* calcio-olivine (calcium orthosilicate), site: Ca1: r²SCAN+U ΔSCF, scaled to measurement lowest Ce³⁺ 4f–5d absorption energy 2.64 eV, photon energy of Ce(III) 5d-4f luminescence 2.17 eV
* Rb4Sr2ZrNbO7N (space group Pc), site: Sr1: r²SCAN+U ΔSCF, scaled to measurement lowest Ce³⁺ 4f–5d absorption energy 2.11 eV